We ran DFT-r2SCAN on Ac1 B2 O6 Sc1 (R3̄) and found that its bulk over shear modulus is 2.79, its longitudinal sound speed is 6.16 km/s, its transverse sound speed is 3.03 km/s, its mean sound speed is 3.41 km/s, its Debye temperature is 440 K and its minimum lattice thermal conductivity is 1.3 W/(m K). When Au6 In4 Sr1 (P6̄) is calculated with DFT-r2SCAN (remark: metallic, and in good metals electrons carry most of the heat), the bulk over shear modulus is 4.38, the longitudinal sound speed is 2.86 km/s, the transverse sound speed is 1.20 km/s, the mean sound speed is 1.35 km/s, the Debye temperature is 144 K and the minimum lattice thermal conductivity is 0.37 W/(m K). When Ca3 Ni2 (Cmmm) is calculated with DFT-r2SCAN (remark: metallic, and in good metals electrons carry most of the heat), the bulk over shear modulus is 1.66, the longitudinal sound speed is 4.41 km/s, the transverse sound speed is 2.55 km/s, the mean sound speed is 2.83 km/s, the Debye temperature is 286 K and the minimum lattice thermal conductivity is 0.61 W/(m K). When K2CuF4 (I4/mmm) is calculated with DFT-r2SCAN, the bulk over shear modulus is 2.53, the longitudinal sound speed is 4.59 km/s, the transverse sound speed is 2.34 km/s, the mean sound speed is 2.62 km/s, the Debye temperature is 315 K and the minimum lattice thermal conductivity is 0.84 W/(m K). As measured, K2CuF4 (tetragonal) has a longitudinal speed of sound of 4.42 km/s (298 K, Hill average of measured single-crystal constants, Brillouin scattering), a transverse speed of sound of 2.475 km/s (298 K, Hill average of single-crystal constants, Brillouin scattering) and a Debye temperature of 328.3 K (298 K, from elastic constants, from room-temperature elastic constants, Hill average, Brillouin scattering). We ran r2SCAN+rVV10 on F8 Mg1 O2 V2 (C2/m) and found that its bulk over shear modulus is 2.79, its longitudinal sound speed is 3.64 km/s, its transverse sound speed is 1.79 km/s, its mean sound speed is 2.01 km/s, its Debye temperature is 250 K and its minimum lattice thermal conductivity is 0.70 W/(m K). When Bi2 Fe1 Ir1 O8 (Cmmm) is calculated with r2SCAN+U (remark: metallic, and in good metals electrons carry most of the heat), the bulk over shear modulus is 2.14, the longitudinal sound speed is 5.25 km/s, the transverse sound speed is 2.81 km/s, the mean sound speed is 3.14 km/s, the Debye temperature is 401 K and the minimum lattice thermal conductivity is 1.1 W/(m K). When ScNiIn (P-62m) is calculated with DFT-r2SCAN (remark: metallic, and in good metals electrons carry most of the heat), the bulk over shear modulus is 2.64, the longitudinal sound speed is 4.83 km/s, the transverse sound speed is 2.42 km/s, the mean sound speed is 2.72 km/s, the Debye temperature is 311 K and the minimum lattice thermal conductivity is 0.79 W/(m K). When Ag1 Ce1 Mg1 (P6̄2m) is calculated with DFT-r2SCAN (remark: metallic, and in good metals electrons carry most of the heat), the bulk over shear modulus is 2.91, the longitudinal sound speed is 3.50 km/s, the transverse sound speed is 1.70 km/s, the mean sound speed is 1.91 km/s, the Debye temperature is 193 K and the minimum lattice thermal conductivity is 0.44 W/(m K). We ran DFT-r2SCAN on Au1 La2 Mg4 Rh1 (Amm2) (remark: metallic, and in good metals electrons carry most of the heat) and found that its bulk over shear modulus is 2.11, its longitudinal sound speed is 3.87 km/s, its transverse sound speed is 2.08 km/s, its mean sound speed is 2.32 km/s, its Debye temperature is 240 K and its minimum lattice thermal conductivity is 0.54 W/(m K). We ran DFT-r2SCAN on B4 Ca1 Ga3 O12 (R32) (remark: metallic, and in good metals electrons carry most of the heat) and found that its bulk over shear modulus is 2.71, its longitudinal sound speed is 7.92 km/s, its transverse sound speed is 3.94 km/s, its mean sound speed is 4.42 km/s, its Debye temperature is 616 K and its minimum lattice thermal conductivity is 1.9 W/(m K). We ran DFT-r2SCAN on Y4GeS3 (R-3m) (remark: metallic, and in good metals electrons carry most of the heat) and found that its bulk over shear modulus is 1.60, its longitudinal sound speed is 5.64 km/s, its transverse sound speed is 3.29 km/s, its mean sound speed is 3.65 km/s, its Debye temperature is 386 K and its minimum lattice thermal conductivity is 0.86 W/(m K). We ran r2SCAN+U on Mn1 Ni2 O8 Pt1 (P2/m) (remark: metallic, and in good metals electrons carry most of the heat) and found that its bulk over shear modulus is 1.64, its longitudinal sound speed is 6.05 km/s, its transverse sound speed is 3.51 km/s, its mean sound speed is 3.90 km/s, its Debye temperature is 546 K and its minimum lattice thermal conductivity is 1.6 W/(m K). We ran r2SCAN+rVV10 on Ba1 P2 (Pc) and found that its bulk over shear modulus is 1.61, its longitudinal sound speed is 4.11 km/s, its transverse sound speed is 2.40 km/s, its mean sound speed is 2.66 km/s, its Debye temperature is 265 K and its minimum lattice thermal conductivity is 0.56 W/(m K). When As4 Hf2 Ni4 Ti1 (Pm) is calculated with DFT-r2SCAN (remark: metallic, and in good metals electrons carry most of the heat), the bulk over shear modulus is 2.14, the longitudinal sound speed is 5.15 km/s, the transverse sound speed is 2.76 km/s, the mean sound speed is 3.08 km/s, the Debye temperature is 369 K and the minimum lattice thermal conductivity is 0.96 W/(m K). We ran DFT-r2SCAN on Y2Cr4Al3C3 (C2/c) (remark: metallic, and in good metals electrons carry most of the heat) and found that its bulk over shear modulus is 1.21, its longitudinal sound speed is 7.24 km/s, its transverse sound speed is 4.54 km/s, its mean sound speed is 5.00 km/s, its Debye temperature is 620 K and its minimum lattice thermal conductivity is 1.6 W/(m K). When Ge3 La2 Pd4 Zn1 (P4̄m2) is calculated with DFT-r2SCAN (remark: metallic, and in good metals electrons carry most of the heat), the bulk over shear modulus is 4.08, the longitudinal sound speed is 4.24 km/s, the transverse sound speed is 1.82 km/s, the mean sound speed is 2.06 km/s, the Debye temperature is 228 K and the minimum lattice thermal conductivity is 0.61 W/(m K). We ran DFT-r2SCAN on B7 Cr1 Ho3 (Cmcm) (remark: metallic, and in good metals electrons carry most of the heat) and found that its bulk over shear modulus is 1.09, its longitudinal sound speed is 6.82 km/s, its transverse sound speed is 4.38 km/s, its mean sound speed is 4.81 km/s, its Debye temperature is 636 K and its minimum lattice thermal conductivity is 1.7 W/(m K). We ran r2SCAN+rVV10 on K1 Pr1 Te2 (R3̄m) and found that its bulk over shear modulus is 1.60, its longitudinal sound speed is 3.36 km/s, its transverse sound speed is 1.96 km/s, its mean sound speed is 2.18 km/s, its Debye temperature is 194 K and its minimum lattice thermal conductivity is 0.36 W/(m K). We ran DFT-r2SCAN on Mn1 Rh2 Sc1 (P4/mmm) (remark: metallic, and in good metals electrons carry most of the heat) and found that its bulk over shear modulus is 2.13, its longitudinal sound speed is 5.57 km/s, its transverse sound speed is 2.99 km/s, its mean sound speed is 3.34 km/s, its Debye temperature is 402 K and its minimum lattice thermal conductivity is 1.0 W/(m K). When Al1 Pu3 (Pm3̄m) is calculated with DFT-r2SCAN (remark: metallic, and in good metals electrons carry most of the heat), the bulk over shear modulus is 1.51, the longitudinal sound speed is 2.99 km/s, the transverse sound speed is 1.77 km/s, the mean sound speed is 1.97 km/s, the Debye temperature is 200 K and the minimum lattice thermal conductivity is 0.43 W/(m K). When Mg3 Pt1 Ru2 Sn3 (P6̄2m) is calculated with DFT-r2SCAN (remark: metallic, and in good metals electrons carry most of the heat), the bulk over shear modulus is 2.27, the longitudinal sound speed is 4.65 km/s, the transverse sound speed is 2.45 km/s, the mean sound speed is 2.74 km/s, the Debye temperature is 313 K and the minimum lattice thermal conductivity is 0.78 W/(m K). We ran DFT-r2SCAN on Bi3 Cu1 Ti2 (P4̄m2) (remark: metallic, and in good metals electrons carry most of the heat) and found that its bulk over shear modulus is 1.93, its longitudinal sound speed is 3.79 km/s, its transverse sound speed is 2.10 km/s, its mean sound speed is 2.34 km/s, its Debye temperature is 249 K and its minimum lattice thermal conductivity is 0.57 W/(m K). When B3 Be3 F4 Na1 O9 Sr3 (R3m) is calculated with DFT-r2SCAN, the bulk over shear modulus is 2.60, the longitudinal sound speed is 5.96 km/s, the transverse sound speed is 3.01 km/s, the mean sound speed is 3.37 km/s, the Debye temperature is 443 K and the minimum lattice thermal conductivity is 1.3 W/(m K). We ran r2SCAN+rVV10 on ordered Ga₀.₂₅Al₀.₇₅Sb (P4̄3m) and found that its bulk over shear modulus is 1.74, its longitudinal sound speed is 4.69 km/s, its transverse sound speed is 2.68 km/s, its mean sound speed is 2.98 km/s, its Debye temperature is 288 K and its minimum lattice thermal conductivity is 0.59 W/(m K). We ran DFT-r2SCAN on As3 P1 S2 Y6 (C2/m) (remark: metallic, and in good metals electrons carry most of the heat) and found that its bulk over shear modulus is 1.45, its longitudinal sound speed is 5.75 km/s, its transverse sound speed is 3.44 km/s, its mean sound speed is 3.81 km/s, its Debye temperature is 398 K and its minimum lattice thermal conductivity is 0.86 W/(m K). When Al4 Rh5 Zn1 (P4/mmm) is calculated with DFT-r2SCAN (remark: metallic, and in good metals electrons carry most of the heat), the bulk over shear modulus is 1.82, the longitudinal sound speed is 6.51 km/s, the transverse sound speed is 3.67 km/s, the mean sound speed is 4.08 km/s, the Debye temperature is 514 K and the minimum lattice thermal conductivity is 1.4 W/(m K). When Ag1 Au1 Pt2 (R3m) is calculated with DFT-r2SCAN (remark: metallic, and in good metals electrons carry most of the heat), the bulk over shear modulus is 3.68, the longitudinal sound speed is 3.83 km/s, the transverse sound speed is 1.71 km/s, the mean sound speed is 1.93 km/s, the Debye temperature is 227 K and the minimum lattice thermal conductivity is 0.63 W/(m K). When Ni2 Pt7 (P3̄1m) is calculated with DFT-r2SCAN (remark: metallic, and in good metals electrons carry most of the heat), the bulk over shear modulus is 2.85, the longitudinal sound speed is 4.39 km/s, the transverse sound speed is 2.14 km/s, the mean sound speed is 2.41 km/s, the Debye temperature is 294 K and the minimum lattice thermal conductivity is 0.81 W/(m K). We ran DFT-r2SCAN on CaAu4Sn (F-43m) (remark: metallic, and in good metals electrons carry most of the heat) and found that its bulk over shear modulus is 3.57, its longitudinal sound speed is 3.30 km/s, its transverse sound speed is 1.49 km/s, its mean sound speed is 1.68 km/s, its Debye temperature is 183 K and its minimum lattice thermal conductivity is 0.46 W/(m K). When Co1 Ni1 Sn6 (C2/m) is calculated with DFT-r2SCAN (remark: metallic, and in good metals electrons carry most of the heat), the bulk over shear modulus is 1.95, the longitudinal sound speed is 4.13 km/s, the transverse sound speed is 2.28 km/s, the mean sound speed is 2.54 km/s, the Debye temperature is 270 K and the minimum lattice thermal conductivity is 0.62 W/(m K). When SrZrO3 (Pnma) is calculated with DFT-r2SCAN, the bulk over shear modulus is 1.78, the longitudinal sound speed is 7.18 km/s, the transverse sound speed is 4.07 km/s, the mean sound speed is 4.52 km/s, the Debye temperature is 560 K and the minimum lattice thermal conductivity is 1.5 W/(m K). We ran DFT-r2SCAN on Zr4Co4Si7 (I4/mmm) (remark: metallic, and in good metals electrons carry most of the heat) and found that its bulk over shear modulus is 1.48, its longitudinal sound speed is 7.52 km/s, its transverse sound speed is 4.48 km/s, its mean sound speed is 4.96 km/s, its Debye temperature is 613 K and its minimum lattice thermal conductivity is 1.6 W/(m K).